Calculated properties

PBEsol run on Ag2MnS4Sn (I-42m), lead substituting for tin, 1 of 4 replaced finished: ΔE_sub = 0.62 eV
PBEsol run on CdHgSe2Te2Zn2 (C2) finished: formation enthalpy = -0.41 eV/atom